First-principles data

According to SevenNet-0 (machine-learned potential), Zr3NbTi2Ge4 in Amm2, no. 38 has a shear modulus (Hill average) of 40.73 GPa, a Young's modulus (Hill average) of 110.8 GPa, a highest zone-centre vibration of the computed cell of 247.5 cm⁻¹, an energy of mixing from Zr2TiGe2 and Nb2TiGe2 in the P4/mbm structure of 2.904 meV/atom, a Poisson's ratio (Hill average) of 0.360 and a longitudinal speed of sound in a polycrystal of 5.229 km/s.
At the PET-OMAD-S (machine-learned potential) level, BaSr3Se3Te in Immm, no. 71 shows a shear modulus (Hill average) of 23.09 GPa, a Young's modulus (Hill average) of 57.89 GPa, a highest zone-centre vibration of the computed cell of 161.2 cm⁻¹, an energy of mixing from Ba4Se3Te and Sr4Se3Te in the I4/mmm structure of 22.58 meV/atom, a Poisson's ratio (Hill average) of 0.254 and a longitudinal speed of sound in a polycrystal of 3.814 km/s.